Calculated properties

1. a-InGaZnO (In:Ga:Zn = 1:1:4), O atom (bonded to 1 Ga and 2 Zn; 3.12 Å from the defect) at an O vacancy (charge 0; the missing O was bonded to 4 Zn; nearest metals Zn at 1.6 Å, Zn at 1.7 Å, Zn at 1.8 Å, Zn at 1.8 Å and Ga at 3.5 Å): HSE06 on r²SCAN geometries (remark: such values missed their lab check; a learned potential made the glass) electric quadrupole coupling constant C_Q of the O-17 nucleus 3.09 MHz
2. hydroxylated wurtzite ZnO(0001) with 5.6 bridging OH/nm², reaction O-InEt2* + H2O → O-InEt(OH)* + C2H6 (co-reactant's ligand exchange; following O-H* + InEt3 → O-InEt2* + C2H6; the grafted In is bonded to one O and one OH of the surface), 1.08 nm² surface cell: rev-vdW-DF2//r²SCAN+rVV10 (remark: not checked against measurements; the polar slab has an unscreened field) E$_{ads}$ before reaction (negative = bound) -1.30 eV, reaction energy from separated reactants to separated products -1.03 eV, E$_{rxn}$ at the most stable site found (separated products vs. separated reactants) -1.08 eV, ΔE$_{rxn}$ from the separated reactants to the adsorbed products, prior to desorption -1.30 eV, energy required to desorb the gaseous product 0.27 eV
3. amorphous In-Ga-Zn oxide (In:Ga:Zn = 2:1:3), O atom (bonded to 1 In and 2 Ga at 1.81 to 2.16 Å), defect-free, quenched sample 4: r²SCAN (remark: such values missed their lab check; a learned potential made the glass) electric quadrupole coupling constant C_Q of the O-17 nucleus 4.52 MHz, quadrupolar asymmetry parameter η$_{Q}$ 0.33
4. CH$_{2}$CH(ads) → CH$_{2}$C(ads) + H(ads) on RuAl(110) with mixed Al/Ru termination: rev-vdW-DF2 (remark: not checked against measurements) energy of reaction with all species adsorbed separately -0.37 eV
5. NiSi (space group Pnma), random substitution of nickel by vanadium, 3.1 per 100 lattice sites, i.e. 6% of the Ni sublattice, ferromagnetic initialization: PBEsol typical spacing from one vanadium atom to the closest other vanadium atom 4.16 Å, typical d$_{NN}$(V→Ni) 2.64 Å, typical d$_{NN}$(V→Si) 2.33 Å, typical spacing from one nickel atom to the closest other nickel atom 2.64 Å, typical d$_{NN}$(Ni→Si) 2.27 Å, typical spacing from one silicon atom to the closest other silicon atom 2.62 Å
6. HNMe2 adsorbed on bare β-Si3N4(10-10), not dissociated, surface concentration 0.76E14 cm-2: r²SCAN+rVV10 (remark: a bond of the surface opens) surface preparation energy (distortion to the adsorption geometry) 0.49 eV, molecular deformation energy on adsorption 0.09 eV, interaction energy of the deformed adsorbate and surface -3.39 eV, nonlocal correlation contribution to the adsorption energy (dispersion) -0.27 eV
7. the aqueous cleavage of the Si-O bond of SiF-O at a corner of the prism Si6O9, on the edge between its two triangles, whose other corners bear H (a cluster model of SiO2) by acid hydrolysis with H3O⁺, 3 further explicit waters, etchant at 1 mol/L, associative path: LC-ωPBE-D3(BJ)/SMD//B3LYP-D4 (remark: this method missed its lab check; the change with temperature is unreliable; a structure keeps a stray imaginary mode; probably too high, as the hydronium must stay beside the bond) base-10 logarithm of the per-bond Eyring rate in s⁻¹ at 80 °C and an etchant concentration of 1 mol L⁻¹ -4.4, base-10 logarithm of the per-bond Eyring rate in s⁻¹ at 160 °C and an etchant concentration of 1 mol L⁻¹ -3.1
8. dangling O bond (one Ge back-bond) in the near-interface region of GeO$_{2}$ on Ge(111), 5.3 angstroms inside the GeO$_{2}$ (amorphous) from interface 2: HISS (remark: one site in one model; one charge is only metastable; the same calculation in HSE06 missed its lab check) Fermi energy relative to the Ge VBM at which charge states 0 and -1 are equally stable -0.25 eV
9. InP (space group F$\bar{4}$3m), P vacancy sitting at the In core of the perfect 60° dislocation, Burgers vector 1/2⟨110⟩, line along ⟨110⟩, glide plane (111), core structure: glide set, with a 5/7 ring and a single period, one defect per 16.7 Å of line: r²SCAN lowest-energy site to core center distance (q = +1) 3.4 Å, excess Voronoi volume of its most stable site in the clean dislocation core, for charge state +1 0.2 %
10. Ni$_{2}$Al$_{3}$ (space group P$\bar{3}$m1), iron-on-aluminum substitution, most favorable crystallographically distinct site: r²SCAN Bader charge on Fe 0.41 e, local magnetic moment on Fe 3.16 Bohr magnetons, relaxation volume ΔV$_{rel}$ -0.3 Å3, shortest Fe-Ni interatomic distance 2.41 Å, shortest Fe-Al interatomic distance 2.86 Å
11. amorphous ZrF4, reaction ZrBr* + F* + HBr(g) → ZrBr2* + HF(g) at a top Zr atom (originally bonded to 6 F), 1.39 nm² cell: rev-vdW-DF2//r²SCAN+rVV10 (remark: not checked against measurements; one site of one small amorphous model) reaction energy of the ligand's uptake 0.63 eV
12. AlN (space group P6$_{3}$mc), ordered alloy with C substituting for 1 of 8 Al atoms, wz-Al$_{7}$CN$_{8}$, charge-neutral, SG Cm, shear loading on (10$\bar{1}$0) along [$\bar{1}$2$\bar{1}$0], remaining stresses relaxed: r²SCAN (remark: the cell distorts with no load, and only one orientation of that was followed) length of the most stretched Al–N bond at 17.5% shear strain 2.079 Å, length of the most stretched Al–N bond at 19% shear strain 2.094 Å, length of the most stretched Al–N bond at 21% shear strain 2.121 Å, length of the most stretched Al–N bond at 24.5% shear strain 2.244 Å
13. hydrogen-terminated germanium (111) with one Ge-H bond per top-layer atom, etch step (*Ge)GeH(OH)2 + HCl(g) → *GeH + GeHCl(OH)2(g) (HCl breaking the last Ge-Ge back bond), 1.25 nm² surface cell: rev-vdW-DF2//r²SCAN+rVV10 (remark: r2SCAN+rVV10 missed its lab check on barriers) E(TS) − E(adsorbed reactants) 1.38 eV, TS energy relative to isolated reactants 1.00 eV, reverse activation energy relative to the adsorbed products 1.31 eV
14. the product complex of the gas-phase ligand exchange PtF6 + TiCl4 → PtClF5 + TiCl3F, triplet: ωB97M-V//ωB97X-D3(BJ) (remark: not checked against measurements; strong spin-orbit coupling is left out) H − H(separated reactants) at 298 K -241.0 kJ mol⁻¹
15. monoclinic ZrO2 (space group P21/c), C on O's site next to Y on Zr's site, charge +3, at a 3-fold site of O, C1 symmetry, local vibrational mode: the 3rd highest of 3: r²SCAN fraction of the mode's kinetic energy on one O atom 1.30 Å from the defect C atom 0.45, fraction of the mode's kinetic energy on one O atom 1.32 Å from the defect C atom 0.39, mode kinetic energy fraction on the defect C 0.13
16. TaN (space group P$\bar{6}$m2), interstitial phosphorus (P$_{i}$) diffusion, ground state P on an N site with that N atom ejected, highest saddle for diffusion in the (001) plane, P coordinated by 3 N and 3 Ta: r²SCAN shortest P-N interatomic distance 1.83 Å, shortest P-Ta interatomic distance 2.23 Å, separation of the phosphorus atom from the closest ideal P-neighboring nitrogen lattice site 1.55 Å, P hop length 1.37 Å
17. the aqueous equilibrium [Ru(C2H3N3)2(H2O)4]³⁺ ⇌ [Ru(C2H3N3)2(OH)(H2O)3]²⁺ + H⁺, ligand, in any protonation state: 1,2,4-triazole: r²SCAN-D4/SMD//B3LYP-D4 with no outer waters and a literature proton hydration energy (remark: the same calculation in ωB97M-V/SMD missed its lab check; the method's mean absolute error on like measurements is 4.0 log units) negative base-10 logarithm of the acid dissociation constant at 25 °C -5.7
18. 4H-SiC (space group P63mc), Cl on C's site next to Sc on Si's site, 4H polytype, charge -2, on the C site with 4 Si at 1.88 to 1.90 Å and the Si site with 4 C at 1.88 to 1.89 Å: r²SCAN (remark: such values missed their lab check; the frozen core may make Si's shifts 10 to 20% too large) initial-state ΔBE(Si 2p) vs. defect-free crystal (single atom at r = 2.6 Å from defect center) 0.34 eV, initial-state ΔBE(Si 2p) vs. defect-free crystal (single atom at r = 2.9 Å from defect center) -1.24 eV, initial-state ΔBE(Si 2p) vs. defect-free crystal (single atom at r = 3.0 Å from defect center) -1.16 eV, initial-state Si 2p BE shift vs. the perfect crystal (avg. of 3 atoms, 3.3 Å from defect center) -0.73 eV, initial-state ΔBE(Si 2p) vs. defect-free crystal (single atom at r = 4.1 Å from defect center) -0.63 eV
19. orthorhombic (oIII, Pca2_1) HfO$_{2}$ with 3.12% of its oxygen sites left vacant without charge compensation, film normal (111), +2% biaxial strain, Hf$_{32}$O$_{62}$ supercell, collective polarization reversal by polar-spacer layer role swap: PBEsol (remark: the same calculation in r2SCAN+rVV10 missed its lab check; another path to the same state is lower; real films switch at far lower fields) intrinsic coercive field for forward switching, from the steepest slope of the energy path 15.8 MV/cm, E$_{c}$,int from the path's maximum slope, backward direction 12.8 MV/cm
20. (111) face of bare nickel, ordered monolayer of the phosphonic acid C6H7O3P (R-PO(OH)2 → RPO3H* + ½ H2, R = phenyl): r²SCAN+rVV10 on rev-vdW-DF2 geometries (remark: this kind of calculation missed its lab check) surface density that minimises the energy per adsorbed molecule (3.21, 3.85 and 4.81 compared) 3.85 molecules/nm²
21. a free-standing (100) film of 6 cation layers cut from body-centred tetragonal (P42/mnm) GaN, indexed on a 5.5 × 5.5 × 3.2 Å cell, 2×1 cell, with 4 H2O taken up on each face per 35 Å² cell: r²SCAN+rVV10 (remark: not checked against measurements) ⟨M–OH⟩ bond length for surface OH on 1 metal center 1.88 Å, mean net Bader charge of OH attached to 1 cation at the surface -0.69 e
22. rutile SnO$_{2}$, tantalum-on-tin substitution complexed with a nitrogen-on-oxygen substitution, charge-state-specific ground-state geometry: r²SCAN (remark: the pair may not be bound; not checked against measurements) relaxation volume ΔV$_{rel}$ of the +1 charge state, Fermi energy at the valence band edge 0.9 Å3, relaxation volume ΔV$_{rel}$ of the +1 charge state, Fermi energy at the conduction band edge 9.5 Å3
23. amorphous Ni72Al18N10, melt-quenched, begun with parallel moments: r²SCAN on PBEsol geometries (remark: this functional tends to overestimate metals' moments; a learned potential made the glass) mean on-site moment magnitude 0.07 Bohr magnetons, largest magnitude of a site magnetic moment 0.56 Bohr magnetons
24. N on O's site in amorphous Ga-Zn oxide (Ga:Zn = 1:5), at an O site originally bonded to Zn at 1.85 Å, Zn at 1.94 Å, Zn at 2.02 Å, Zn at 2.44 Å: r²SCAN (remark: a learned potential made the glass; not checked against measurements, and a related check on crystals missed; one site in one model; includes a lasting rearrangement of the glass) E(+/-) - E$_{VBM}$ 0.75 eV